Computed values

Calculations on an O atom (bonded to 1 Ga and 2 Zn; 3.50 Å from the defect) at an O vacancy (charge +2; the missing O was bonded to 1 Ga and 3 Zn; nearest metals Ga at 2.0 Å, Zn at 2.1 Å, Zn at 2.6 Å, Zn at 2.7 Å and Ga at 3.2 Å) in amorphous Ga-Zn oxide (Ga:Zn = 1:5) with LAK on r2SCAN geometries (remark: such values missed their lab check; a learned potential made the glass) yield a quadrupole coupling C_Q of ¹⁷O of 3.50 MHz. With HSE06 on r2SCAN geometries, we obtain for an O atom (bonded to 3 In and 1 Zn; 2.90 Å from the defect) at interstitial H (charge -1; as H on metal; nearest metals Zn at 1.7 Å, Zn at 1.9 Å, Zn at 2.5 Å, Zn at 2.8 Å and Zn at 3.1 Å) in amorphous indium gallium zinc oxide with an atomic ratio of In:Ga:Zn = 2:1:3 (remark: such values missed their lab check; a learned potential made the glass; usually not the lowest form at this charge; includes a lasting rearrangement of the glass) a quadrupole coupling C_Q of ¹⁷O of -2.12 MHz. Calculations on an O atom (bonded to 3 Ga; 2.52 Å from the defect) at an O vacancy with one H 3.0 Å away (charge -1; as H on metal; the missing O was bonded to 3 Ga; the metals nearest to the vacant site are Ga at 1.0 Å, Ga at 1.8 Å, Ga at 2.5 Å, Ga at 3.0 Å and Ga at 3.2 Å) in Ga2O3 (amorphous) with LAK on r2SCAN geometries (remark: such values missed their lab check; a learned potential made the glass; metals trap two of the electrons; includes a lasting rearrangement of the glass) yield a quadrupole coupling C_Q of ¹⁷O of 3.05 MHz. Calculations on an O atom (bonded to 2 In and 1 Ga; 1.61 Å from the defect) at an O vacancy (charge +2; the missing O was bonded to 3 In; nearest metals In at 1.8 Å, In at 2.1 Å, In at 2.5 Å, In at 3.3 Å and Ga at 3.3 Å) in amorphous oxide of In and Ga in the atomic ratio 2:1 with HSE06 on r2SCAN geometries (remark: such values missed their lab check; a learned potential made the glass; includes a lasting rearrangement of the glass) yield a quadrupole coupling C_Q of ¹⁷O of 4.89 MHz. Calculations on an O atom (bonded to 3 Ga; to 1 In and 3 Ga without the defect; 3.18 Å from the defect) at an O vacancy (charge +2; the missing O was bonded to 1 In and 2 Ga; nearest metals Ga at 2.3 Å, Ga at 2.4 Å, In at 2.6 Å, Zn at 2.8 Å and Ga at 3.1 Å) in amorphous indium gallium zinc oxide with an atomic ratio of In:Ga:Zn = 2:3:1 with HSE06 on r2SCAN geometries (remark: such values missed their lab check; a learned potential made the glass; includes a lasting rearrangement of the glass) yield a quadrupole coupling C_Q of ¹⁷O of 4.18 MHz. Calculations on an O atom (bonded to 2 Ga and 1 Zn; 2.79 Å from the defect) at interstitial H (charge -1; as a hydroxyl; nearest metals Zn at 2.4 Å, Zn at 2.4 Å, Ga at 2.8 Å, In at 2.9 Å and Ga at 3.0 Å) in amorphous indium gallium zinc oxide with an atomic ratio of In:Ga:Zn = 2:1:1 with HSE06 on r2SCAN geometries (remark: such values missed their lab check; a learned potential made the glass; it may ionize in a larger cell; metals trap two of the electrons, and in HSE06 such forms are almost never as stable as charge +1) yield a quadrupole coupling C_Q of ¹⁷O of 4.93 MHz. With HSE06 on r2SCAN geometries, we obtain for an O atom (bonded to 1 In, 1 Ga and 1 Zn at 1.83 to 2.14 Å) in InGaZnO4 (amorphous, quench rate = 3 K/ps) (defect-free, melt-quenched sample 6) (remark: such values missed their lab check; a learned potential made the glass) a quadrupole coupling C_Q of ¹⁷O of 4.27 MHz. Calculations on an O atom (bonded to 3 In and 1 Zn at 2.17 to 2.44 Å) in amorphous indium gallium zinc oxide with an atomic ratio of In:Ga:Zn = 10:1:1 (defect-free, melt-quenched sample 6) with r2SCAN (remark: such values missed their lab check; a learned potential made the glass; the sign means little, as η is near 1) yield a quadrupole coupling C_Q of ¹⁷O of -1.53 MHz and a field-gradient asymmetry η of 0.92.